Simulation summary

[rev-vdW-DF2] Sb6SeTe8 (C2/m), sheet, 1 layer: electron band mass = 0.10 m_0
[r2SCAN+D3(BJ)] W3Se4STe (P1): electron band mass = 0.65 m_0
[LDA] CaCu3SiGe3O12 (R-3) (remark: doubtful): electron band mass = 4.73 m_0
[r2SCAN+D3(BJ)] PbMnBr4 (P2/m) (remark: doubtful): electron band mass = 1.88 m_0
[HSE06] hafnium(IV) oxide (Pbcn): electron band mass = 0.93 m_0
[PBEsol] K2NiF4-type dibarium stannate: electron band mass = 0.38 m_0
[r²SCAN] Cs2YbBr3Cl (Immm): electron band mass = 0.38 m_0
[LDA] Sc2S2BrI (Pmm2), freestanding sheet, 1L nanosheet (remark: doubtful): electron band mass = 0.70 m_0
[rVV10] Th2S2SeH2 (R-3m), freestanding sheet, layer count 2: electron band mass = 0.68 m_0
[optPBE-vdW] Na2CrO4 (I-42m): electron band mass = 2.97 m_0
[r²SCAN] K2LiAlP2 (Ibam): electron band mass = 0.55 m_0
[SOGGA] CsKI2O6 (Pm): electron band mass = 0.51 m_0
[rev-vdW-DF2] ε-indium(II) selenide, freestanding sheet, layer count 2: electron band mass = 0.15 m_0
[r2SCAN+D3(BJ)-ATM] InGa2TeSe2 (Cm), freestanding sheet, 1L nanosheet: electron band mass = 0.18 m_0
[r2SCAN+D3(BJ)] HgGaTeI (P3m1), freestanding sheet, 1L nanosheet (remark: doubtful): electron band mass = 0.33 m_0
[rev-vdW-DF2] zirconium tungstate (C2/m): electron band mass = 0.81 m_0
[PBEsol] HgIn2PbICl3 (Cm): electron band mass = 0.34 m_0
[r²SCAN] Rb2Pt4Se3S3 (P1): electron band mass = 0.43 m_0
[EV93] ZnTaVO6 (Cm) (remark: doubtful): electron band mass = 3.09 m_0
[HISS+SOC] Rb2MgHF3 (Immm): electron band mass = 0.72 m_0
[optPBE-vdW] Mg2Nb2O7 (C2/m): electron band mass = 2.04 m_0
[vdW-DF3-opt1] Rb2PdF3Cl (Amm2) (remark: doubtful): electron band mass = 1.99 m_0
[HSE06] LiLuSTe (P3m1): electron band mass = 0.64 m_0
[PBEsol] CaHgI2 (R-3m) (remark: doubtful: it relaxed to a cell whose proportions differ from the given one's by over 8%): electron band mass = 0.85 m_0